DFT results

Task: estimate the r2SCAN result for Ag2LiPSe4 (space group I-4).
Answer: energy of formation -0.40 eV per atom

Q: What does r2SCAN give for Ca4Ag3Sn (space group Pmm2)?
A: The energy of formation is -0.41 eV per atom.

Q: What does r²SCAN+rVV10 give for Ba9Sb3N2 (space group P-3m1)?
A: The energy of formation is -0.99 eV per atom.

Task: estimate the r²SCAN+rVV10 result for Mn2GeSe4 (space group I-4).
Answer: energy of formation -0.64 eV per atom

Task: estimate the r²SCAN+rVV10 result for SnSrLi2Br6 (space group C2/c).
Answer: energy of formation -1.62 eV per atom

Q: What does r2SCAN give for LiSr2OsN4 (space group P21/m)?
A: The energy of formation is -0.69 eV per atom.

Q: What does r2SCAN give for Zn2MgBaSi2 (space group P-3m1)?
A: The energy of formation is -0.29 eV per atom.

Task: estimate the r2SCAN result for PuCuSbH (space group P3m1).
Answer: energy of formation -0.64 eV per atom

Task: estimate the r²SCAN+rVV10 result for RaSr2Se3 (space group P-3m1).
Answer: energy of formation -2.32 eV per atom

Task: estimate the r2SCAN result for Hf5Rh2In4 (space group Pbam).
Answer: energy of formation -0.56 eV per atom

Task: estimate the r2SCAN result for TaHfMg (space group Cmme).
Answer: energy of formation 0.08 eV per atom

Q: What does r2SCAN give for EuCa3N2I2 (space group Pm)?
A: The energy of formation is -1.37 eV per atom.

Task: estimate the r²SCAN+rVV10 result for ZnSbN (space group Cm).
Answer: energy of formation 0.05 eV per atom

Task: estimate the r2SCAN result for Ba2AgAu4Sn3 (space group P-4m2).
Answer: energy of formation -0.60 eV per atom

Q: What does r2SCAN give for Al2InLa2 (space group P4/mbm)?
A: The energy of formation is -0.51 eV per atom.

Q: What does r2SCAN give for Cu3Hf (space group Pmmn)?
A: The energy of formation is -0.14 eV per atom.

Task: estimate the r2SCAN result for Sc2MgCSb (space group P4/mmm).
Answer: energy of formation -0.73 eV per atom

Task: estimate the r²SCAN+U result for RuCuLaBaO6 (space group I-4).
Answer: energy of formation -2.25 eV per atom

Task: estimate the r²SCAN+rVV10 result for Ti4AgTe8 (space group F-43m).
Answer: energy of formation -0.70 eV per atom

Q: What does r2SCAN give for SnPt2Pd4 (space group C2/m)?
A: The energy of formation is -0.31 eV per atom.

Q: What does r2SCAN give for CrBi2S4 (space group C2/m)?
A: The energy of formation is -0.55 eV per atom.

Q: What does r2SCAN give for Sc2Se (space group P-3m1)?
A: The energy of formation is -1.16 eV per atom.

Q: What does r2SCAN give for Ti2FeRu4RhB2 (space group P2/m)?
A: The energy of formation is -0.58 eV per atom.

Q: What does r²SCAN+rVV10 give for Sn2BaTe3 (space group Pmc2_1)?
A: The energy of formation is -0.84 eV per atom.